First-principles data

Formula; Case; Theory; Remark; Result
the Si-terminated fluorite NiSi2(111) / one sheet of graphene / Si-terminated fluorite NiSi2(111) junction; listed from the bottom up, matched at 3:7:3 surface cells, strained by up to 0.7%, each crystal's close-packed rows turned from the last one's by 11° then 11°, the two leads aligned, taking the sheet's zigzag rows; r²SCAN+rVV10; an idealized interface; "area-normalized net Bader charge of the bottom NiSi2 slab 0.1 e/nm²; net Bader charge per area of the graphene -0.1 e/nm²; Bader-partitioned net charge per unit area of the upper NiSi2 0.1 e/nm²"
Si-terminated fluorite NiSi2(111) / C11b WSi2(110) junction; listed from the bottom up, matched at 4:3 surface cells, strained by up to 1.6%, close-packed rows parallel; r2SCAN; an idealized interface; "area-normalized net Bader charge of the bottom NiSi2 slab -1.6 e/nm²; Bader-partitioned net charge per unit area of the upper WSi2 1.6 e/nm²"
the Si-terminated fluorite NiSi2(111) / about 10 Å of melt-quenched TiN / Si-terminated fluorite NiSi2(111) junction; the lowest in energy of 3 small samples, listed from the bottom up, close-packed rows parallel, the two leads twinned; r2SCAN; a learned potential made the glass; "area-normalized net Bader charge of the bottom NiSi2 slab 1.4 e/nm²; net Bader charge of the TiN normalised by interface area 0.7 e/nm²; Bader-partitioned net charge per unit area of the upper NiSi2 -2.1 e/nm²"